Computed values

With HISS, we obtain for oxygen vacancy near the a-Al<sub>2</sub>O<sub>3</sub>/a-InGa<sub>3</sub>Zn<sub>2</sub>O<sub>8</sub> interface (4.9 Å into the amorphous InGa3Zn2O8 from interface 1, total charge +1, reaction: H in the O vacancy → the vacancy + H on a nearby anion) (remark: one path at one site in one model; not checked against measurements) a forward barrier of 1.01 eV, a reverse barrier of 0.58 eV and a reaction energy (final less initial state) of 0.42 eV.

Calculations on Nb6 cluster on W(110) (lowest-energy geometry found, no chemical reaction with the support) with DFT (PBEsol) (remark: the same calculation in r2SCAN+rVV10 missed its lab check) yield a binding energy per atom against isolated adatoms (positive if bound) of 0.59 eV, an energy to detach one atom as an isolated adatom of 1.00 eV, an energy per atom relative to the bulk metal of 0.03 eV, an energy to split into adsorbed clusters of 4 and 2 atoms of 1.00 eV and an energy to split into adsorbed clusters of 3 and 3 atoms of 1.15 eV.

Calculations on gaseous MoCl4(NEtMe) (name: tetrachloro(ethylmethylamido)molybdenum) with ωB97X-D3(BJ) yield a highest Hirshfeld spin population on one Cl atom of 0.07 and a Hirshfeld spin population on the ethylmethylamido ligand of -0.06.

Calculations on the removal of one surface atom as GeCl2(g) on bare buckled-dimer Ge(100), p(2×2) cell, following chlorine adsorption to 12.5 × 10¹⁴ cm⁻² (1.28 nm² surface cell) with rev-vdW-DF2//r²SCAN+rVV10 (remark: not checked against measurements; a rebuilt layer, which a real surface needn't reach; an upper bound) yield a removal energy (at the easiest site found, with any ligands taken from the surface) of 1.35 eV.

Calculations on the gas-phase dissociative ionization e⁻ + HfMe(NMe2)2 → HfMe(NMe2)⁺ + NMe2 + 2 e⁻ with ωB97M-V//ωB97X-D3(BJ) (remark: not checked against measurements) yield a thermochemical threshold energy at 0 K of 9.97 eV.

Calculations on the insertion Ta(CH<sub>3</sub>)<sub>3</sub>Cl<sub>2</sub>(g) + SiH<sub>2</sub>(g) → Ta(SiH<sub>2</sub>Cl)(CH<sub>3</sub>)<sub>3</sub>Cl(g) with ωB97X-D3(BJ) (remark: the bond is only partly broken in the product) yield a reaction entropy at 298 K and 1 bar of -167.8 J/(mol K) and a zero-point contribution to the reaction enthalpy of 18.1 kJ/mol.

Calculations on the reaction O-H* + (O)2HfCl2* → (O)3HfCl* + HCl (later ligand exchange; following O-H* + HfCl4 → O-HfCl3* + HCl and then O-H* + O-HfCl3* → (O)2HfCl2* + HCl; the grafted Hf is bonded to three O of the surface; one surface proton has also moved) on hydroxylated (001) surface of monoclinic HfO<sub>2</sub>, bearing 7.6 bridging OH groups per square nanometre (1.06 nm² surface cell) with r²SCAN+rVV10 (remark: may be largely strain) yield a length of the new Hf-O bond in the product of 1.95 Å.

Calculations on an O atom (bonded to 2 In and 1 Zn; 3.13 Å from the defect) at an O vacancy holding one H (charge -1; as H on metal; the missing O was bonded to 2 In and 1 Zn; nearest metals In at 1.6 Å, In at 1.8 Å, Zn at 2.2 Å, Zn at 2.6 Å and In at 3.4 Å) in low-density non-crystalline InGaZnO<sub>4</sub> (mass density 5.24 g/cm³) with HSE06 on r²SCAN geometries (remark: such values missed their lab check; a learned potential made the glass; metals trap two of the electrons, and in HSE06 such forms are almost never as stable as charge +1) yield a quadrupole coupling C_Q of ¹⁷O of 5.77 MHz.

Calculations on WSi2 (I4/mmm) (C11b structure, in shear on (001) along [100], other stresses relaxed) with DFT (PBEsol) (remark: not checked against measurements; in r2SCAN an instability sets in before the peak) yield an engineering shear strain at the peak stress of 25.5 %.

Calculations on the reaction Hf(NMe2)4 → C8H23HfN4* + H* (by C-H scission; Hf(NMe2)4 = tetrakis(dimethylamido)hafnium) at a full inhibitor layer of butanethiol (bound by BuSH → C4H9S* + ½ H2; 5.9 per nm²), less one molecule per cell, on clean Mo(110) (1.54 nm² supercell) with optB88-vdW//r²SCAN+rVV10 (remark: not checked against measurements; a product has no bond to the surface, and might desorb) yield a reaction energy (from the separated reactants to the adsorbed products) of 0.13 eV.

Calculations on Ru in an interstitial position in ferroelectric TaLiO<sub>3</sub> with hybrid DFT (HSE06) yield a distance from the Ru atom to its nearest neighbour, O (charge +5) of 1.93 Å, a distance from the Ru atom to its nearest neighbour, O (charge +4) of 1.96 Å, a distance from the Ru atom to its nearest neighbour, O (charge +3) of 1.99 Å, a distance from the Ru atom to its nearest neighbour, O (charge +2) of 2.06 Å and a distance from the Ru atom to its nearest neighbour, O (charge 0) of 2.06 Å.

Calculations on a single P dopant replacing a host atom 2.2 Å under the Ir(111) surface with RPBE on rescaled rev-vdW-DF2 geometries (remark: the same calculation in rev-vdW-DF2 missed its lab check on pure metals) yield a substitution energy (P taken from gaseous PH3 minus 3/2 H2, Ir returned to solid Ir) of 0.90 eV and a segregation energy (from the like site 4.4 Å deep, negative if this site is favored) of -0.55 eV.

Calculations on substitutional Sc on the Al site at the Σ5 (310)[001] symmetric tilt grain boundary in L1₂-ordered Al<sub>3</sub>Sc (interface area per antisite atom A = 1.06 nm²) with RPBE (remark: not checked against measurements) yield a segregation energy from a substitutional site in bulk Al3Sc (negative if bound) (most stable site) of -1.14 eV.

With r²SCAN + spin-orbit coupling + Boltzmann transport with a constant mean free path, we obtain for Ga<sub>3</sub>Pd<sub>7</sub> (C2/m) (r²SCAN geometry, b < c < a setting) (remark: not checked against measurements) a transverse orbital magnetoresistance Δρ/ρ (averaged over three axes, with field times mean free path at 100 T nm) of 2.2 %, a transverse orbital magnetoresistance Δρ/ρ (averaged over three axes, with field times mean free path at 1000 T nm) of 54 %, a longitudinal orbital magnetoresistance Δρ/ρ (averaged over three axes, with field times mean free path at 100 T nm) of 1.1 % and a longitudinal orbital magnetoresistance Δρ/ρ (averaged over three axes, with field times mean free path at 1000 T nm) of 28 %.

Calculations on hydrogen interstitial close to the amorphous Al<sub>2</sub>O<sub>3</sub>/amorphous SiO<sub>2</sub> interface (1.5 Å deep in the amorphous SiO<sub>2</sub> measured from interface #2, number of bonds: 1 to O for charge +1 e, 1 to Al for charge -1 e) with HISS (remark: one site in one model; its depth differs with its charge; the same calculation in HSE06 missed its lab check) yield a transition level above valence band of amorphous Al2O3 (+1/-1) of 4.51 eV.

With r²SCAN with HSE06 band edges, we obtain for a Mo dopant on an Y site in YAG (Al<sub>5</sub>Y<sub>3</sub>O<sub>12</sub>) (remark: less sure for a partly filled d or f shell; an unsure finite-size correction; the host's gap may be too narrow) a transition level above valence band (+3/+2) of 0.90 eV and a transition level below conduction band (+3/+2) of 5.35 eV.